Simulation summary

wurtzite aluminum nitride in P63mc, No. 186, Mo_Al center, charge +2, spin 1/2, about Cs symmetry, nucleus: Al with 4 N at 1.86 to 1.94 Å, 3.21 Å from the atom with the most spin, mean of 2 alike by r²SCAN on HSE06 geometries => e²qQ/h of ²⁷Al 6.66 MHz, N↑ − N↓ in the atom's Voronoi cell 0.009 electrons